pyrite-type PbO2 (Pa-3, cubic) | DFT (r2SCAN) | mean on-site interatomic force constant (IFC) for Pb 261 N/m | mean on-site interatomic force constant (IFC) for O 158 N/m
SnAgLu (P-62m, hexagonal) | DFT (r2SCAN) | plasma frequency along the a axis 1.6 eV | ħω_p,c 2.4 eV
Na3As (P63/mmc) | r²SCAN with spin–orbit coupling (remark: The undoped crystal's own electrons and holes change the coefficient by 10 μV/K or more up to 10¹⁸ per cm³ at 600 K and up to 10¹⁹ at 900 K, and the second set's often at heavier doping and lower temperature too. Those values, of which some even have their sign reversed, hang on the gap, and on giving electrons and holes the same relaxation time. r2SCAN usually makes a gap too narrow. HSE06 gives these bands a gap of 0.66 eV) | intrinsic thermopower at 600 K with a scattering rate proportional to the density of states -464 μV K⁻¹ | intrinsic thermopower at 900 K with a scattering rate proportional to the density of states -288 μV K⁻¹
Sc7CoCl12 (R-3, rhombohedral) | r²SCAN with spin–orbit coupling (remark: The undoped crystal's own electrons and holes change the coefficient by 10 μV/K or more up to 10¹⁹ per cm³ at 300 K, up to 10²¹ at 600 K and up to 10²¹ at 900 K, and the second set's often at heavier doping and lower temperature too. Those values hang on the gap, and on giving electrons and holes the same relaxation time. r2SCAN usually makes a gap too narrow. HSE06 gives these bands a gap of 0.65 eV) | undoped Seebeck coefficient at 300 K 346 μV K⁻¹ | undoped Seebeck coefficient at 600 K 212 μV K⁻¹ | undoped Seebeck coefficient at 900 K 162 μV K⁻¹
Ca6GeO8 (Fm-3m, cubic), conduction-band electrons | HSE06 with spin–orbit coupling | 300 K Seebeck coefficient when doped to 1e+18 carriers per cubic centimeter -382 μV K⁻¹ | 300 K Seebeck coefficient when doped to 1e+19 carriers per cubic centimeter -193 μV K⁻¹ | 300 K Seebeck coefficient when doped to 1e+20 carriers per cubic centimeter -59 μV K⁻¹
Cr2CaBa2O6 (I4/mmm, tetragonal) | r²SCAN+U | r.m.s. amplitude of thermal vibration of O along the c-axis at T = 298 K 0.089 Å | r.m.s. amplitude of thermal vibration of O transverse to the c-axis at T = 298 K 0.080 Å
Cu3B7O13Br (F-43c, cubic) | r²SCAN and HSE06 | second-order elastic constant C11 339 GPa | second-order elastic constant C12 93.8 GPa | second-order elastic constant C44 100 GPa
IrSbS (Pca2_1, orthorhombic), temp. 300 K | DFT (r2SCAN) | phonon frequency below which 50% of the heat is carried for a grain size of 100 nm 84 cm-1 | phonon frequency below which 90% of the heat is carried for a grain size of 100 nm 132 cm-1
C8H16Au2N8Zn (C2/m, monoclinic) | r²SCAN+rVV10 (remark: without LO-TO splitting) | maximum zone-center phonon frequency (no LO-TO splitting) 3514 cm-1
Ru2ZnBa3O9 (P-3m1, trigonal), temp. 300 K | DFT (r2SCAN) | a-axis phonon thermal conductivity κph 4.4 W m-1 K-1 | lattice thermal conductivity along [010] 4.4 W m-1 K-1 | phonon thermal conductivity parallel to c 4.0 W m-1 K-1
KSmSe2 (R-3m), at 300 K | r²SCAN+rVV10 | κL 4.1 W m-1 K-1 | κ_lat without phonon-isotope scattering 4.3 W m-1 K-1 | polycrystalline lattice thermal conductivity (100 nm grain size) 3.2 W m-1 K-1 | lattice thermal diffusivity αL 3.0 mm²/s | isochoric volumetric heat capacity 1.35 MJ/(m³ K) | specific-heat-weighted anharmonic phonon linewidth in percent of frequency 1.1
Be2CdSe3 (Fdd2, orthorhombic) | DFT (r2SCAN) | maximum longitudinal piezoelectric stress coefficient 0.06 C/m² | highest longitudinal piezoelectric charge constant d 0.7 pC/N | largest shear component of the piezoelectric strain tensor 1.4 pC/N | magnitude of the hydrostatic piezoelectric coefficient dh 0.0 pC/N | maximum longitudinal g coefficient 8.3 mV m/N | largest electromechanical coupling k_t² 0.0 %
ScSbO4 (P2_1/c, monoclinic), temp. 300 K | DFT (r2SCAN) | wavenumber below which vibrational modes carry 50% of the heat current 93 cm-1 | wavenumber below which vibrational modes carry 90% of the heat current 218 cm-1
ordered Ga0.125Al0.875N (Cm, monoclinic) | DFT (r2SCAN) | N rms vibrational amplitude per axis at 0 K 4.7 pm | N rms vibrational amplitude per axis at 300 K 5.8 pm | Al rms vibrational amplitude per axis at 0 K 4.1 pm | Al rms vibrational amplitude per axis at 300 K 5.5 pm | Ga rms vibrational amplitude per axis at 0 K 3.4 pm | Ga rms vibrational amplitude per axis at 300 K 5.5 pm
ordered Bi2Te2.5Se0.5 (C2/m, monoclinic), valence-band holes | r²SCAN with spin–orbit coupling (remark: The undoped crystal's own electrons and holes change the coefficient by 10 μV/K or more up to 10²¹ per cm³ at 300 K, up to 10²¹ at 600 K and up to 10²¹ at 900 K, and the second set's often at heavier doping and lower temperature too. Those values, of which some even have their sign reversed, hang on the overlap, and on giving electrons and holes the same relaxation time. r2SCAN can close a real gap. HSE06 gives these bands no gap) | 300 K Seebeck coefficient when doped to 1e+18 carriers per cubic centimeter -15 μV K⁻¹ | 300 K Seebeck coefficient when doped to 1e+19 carriers per cubic centimeter -15 μV K⁻¹ | 300 K Seebeck coefficient when doped to 1e+20 carriers per cubic centimeter -10 μV K⁻¹ | 300 K Seebeck coefficient when doped to 1e+21 carriers per cubic centimeter 26 μV K⁻¹
CoBa2F6 (I4/mmm, tetragonal) | r²SCAN+U (remark: has imaginary modes) | wavenumber of the most imaginary phonon mode -83 cm-1 | highest phonon frequency ω_max 511 cm-1 | highest LO phonon frequency at Γ 509 cm-1